DFT results

crystal; space group; case; method; remark; result
Fe-Ir-Al compound FeIr2Al3; P4/mmm, no. 123; -; AM05; -; net spin moment 0.02 μB/atom
silver cadmium aluminum selenide (AgCd2AlSe4); Pmm2, no. 25; -; PET-MAD-S 1.6 (machine-learned potential); -; energy per atom referenced to the I-42m atomic arrangement 63.05 meV/atom
magnesium cadmium mercury telluride (MgCd2Hg2Te5); Imm2, no. 44; under biaxial strain of +4.5% in the (001) plane; optB88-vdW; doubtful: the gap is so narrow that the bands may be crossed or inverted; calculated lowest direct band-gap energy E_dir 0.126 eV
barium bismuth arsenide (Ba3BiAs4); Immm, no. 71; -; rVV10; -; enthalpy of formation -0.85 eV atom⁻¹
Sc-Fe-Ga-Sn compound Sc2FeGa4Sn2; I4/mmm, no. 139; under biaxial strain of +0.75% in the (001) plane; MACE-MPA-0 (machine-learned potential); -; volume per atom 19.5 Å^3/atom
Pb3Hg2S3Te2; I-4m2; on the lattice of Cd3Hg2S3Te2; PBEsol; doubtful: the gap is so narrow that the bands may be inverted; harmonic mean of the directional hole effective masses 0.933 m0
strontium lutetium hafnium oxide (SrLu2HfO6); R-3, no. 148; lattice parameters set to SrLa2HfO6 values; HSE06; -; "calculated lowest direct band-gap energy E_dir 4.835 eV; Hill shear modulus 59.19 GPa; E_Hill 144.4 GPa; elastic stiffness c11 198.9 GPa; elastic stiffness c12 57.91 GPa; elastic stiffness c13 23.38 GPa"
Mo-Ru-Ga compound Mo3Ru3Ga2; R3m, no. 160; under biaxial strain of +1% in the (0001) plane; HSE06; -; volume per atom 14.4 Å^3/atom